{"compound": "Ga3PAs2", "space_group": "C2/c", "method": "DFT-LDA", "remark": "doubtful: it includes the strain energy of another functional's geometry", "energy measured from that of the C2/m ordering with an unlike-pair fraction of 56% [meV/atom]": -1.355}